Calculated properties

compound & system & method & result \\
\hline
gaseous H2CS & name: thioformaldehyde & ωB97X-D3(BJ) & d(C–S) 1.597 Å; distance between the central C atom and a coordinating H atom 1.090 Å; angle H-C-H 116 deg; H–C–S interatomic angle 122 deg \\
gaseous CS⁻ & doublet, anion of: carbon monosulfide & ωB97X-D3(BJ) & d(C–S) 1.615 Å \\
gaseous CS2⁺ & doublet, cation of: carbon disulfide & ωB97X-D3(BJ) & distance between the central C atom and a coordinating S atom 1.545 Å; angle S-C-S 180 deg \\